Calculated properties

Crystal & Case & Theory & Result \\
\hline
transition state of the gas-phase protolysis MoCp2Cl2 + HCl → MoCpCl3 + CpH & triplet path & ωB97X-D3(BJ) & H-C distance (forming bond) 1.63 Å; H-C Mayer bond order (forming bond) 0.23 \\
the transition state of the gas-phase protolysis Nb(CH3)3Cl2 + N2H4 → Nb(NH2NH)(CH3)2Cl2 + CH4 & singlet path & ωB97X-D3(BJ) & H-C distance (forming bond) 1.43 Å; H-C Mayer bond order (forming bond) 0.41 \\
product complex of the gas-phase protolysis RuCp2 + CH3SH → Ru(CH3S)Cp + CpH & singlet & ωB97X-D3(BJ) & H-C distance (bond that the reaction forms) 1.10 Å; H-C Mayer bond order (bond that the reaction forms) 0.94 \\
the reactant complex of the gas-phase protolysis MnCp2 + CH3C(O)OH → Mn(CH3C(O)O)Cp + CpH & sextet & ωB97X-D3(BJ) & H-C distance (bond that the reaction forms) 2.17 Å; H-C Mayer bond order (bond that the reaction forms) 0.10 \\